{"compound": "monoclinic strontium calcium magnesium selenide (Sr2CaMgSe4)", "space_group": "P2/m", "method": "r2SCAN+rVV10", "C46 [GPa]": 7.5}
{"compound": "monoclinic Cu3NbP4O16", "space_group": "Pm", "method": "r2SCAN", "C46 [GPa]": 9.7}
{"compound": "rhombohedral potassium copper phosphide (K3Cu3P2)", "space_group": "R-3m", "method": "r2SCAN", "C11 [GPa]": 49.1, "C12 [GPa]": 13.6, "C13 [GPa]": 22.4, "C33 [GPa]": 58.5, "C44 [GPa]": 17.1, "C14 [GPa]": -11.5}
{"compound": "hexagonal hafnium iridium telluride (Hf6IrTe2)", "space_group": "P-62m", "method": "r2SCAN", "C11 [GPa]": 213, "C12 [GPa]": 99.4, "C13 [GPa]": 99.2, "C33 [GPa]": 203, "C44 [GPa]": 79.0}
{"compound": "orthorhombic AuGeSe", "space_group": "Pca21", "method": "r2SCAN", "C44 [GPa]": 23.0, "C55 [GPa]": 19.7, "C66 [GPa]": 22.8}
{"compound": "trigonal TiZnTeO6", "space_group": "P-31c", "method": "r2SCAN", "C11 [GPa]": 293, "C12 [GPa]": 154, "C13 [GPa]": 75.4, "C33 [GPa]": 180, "C44 [GPa]": 39.0, "C15 [GPa]": -13.3}
{"compound": "monoclinic intermetallic Ta2WMo6", "space_group": "C2/m", "method": "r2SCAN", "C44 [GPa]": 126, "C55 [GPa]": 137, "C66 [GPa]": 124, "C15 [GPa]": -17.2, "C25 [GPa]": 26.3, "C35 [GPa]": -10.8}
{"compound": "orthorhombic intermetallic LaAg10Zn2", "space_group": "Fmmm", "method": "r2SCAN", "C44 [GPa]": 39.2, "C55 [GPa]": 18.0, "C66 [GPa]": 18.2}